DFT results

crystal & symmetry & case & theory & remark & formation energy ΔE_f with the Fermi level at the center of the bandgap [eV] \\
\hline
ThNBr & P4/nmm & O-for-N substitution, optimal growth conditions for forming the defect & r2SCAN+rVV10 with HSE06 band edges & - & -1.56 \\
beta-ZnC2O4 & - & C monovacancy, optimal growth conditions for forming the defect & r2SCAN with HSE06 band edges & - & 3.27 \\
MgCdGe2As4 & I-4 & Cd-on-Mg antisite defect, optimal growth conditions for forming the defect & r2SCAN+rVV10 with HSE06 band edges & - & -0.01 \\
BaZnSnS4 & Fdd2 & K-for-Ba substitution, lattice site 8a (0 0 0.5), growth environment most favourable for its incorporation & r2SCAN+rVV10 with HSE06 band edges & further charges may be stable & 0.18 \\
KSb & P21/c & Se-for-Sb substitution, Wyckoff position 4e (0.32, 0.6, 0.29), at the chemical potential limit most favorable to the defect & r2SCAN+rVV10 with HSE06 band edges & - & 1.21 \\
MgCuAs & P4/nmm & interstitial H atom, optimal growth conditions for forming the defect & r2SCAN with HSE06 band edges & - & 1.99 \\
Ga27As26N & P1 & Mg on Ga's site, site 1a at 0.7 0.38 0.38, in the growth that favours it most & r2SCAN with HSE06 band edges & - & 0.00 \\
YCuTe2 & P3m1 & interstitial Cu, in the growth that favours it most & r2SCAN+rVV10 with HSE06 band edges & - & 0.74 \\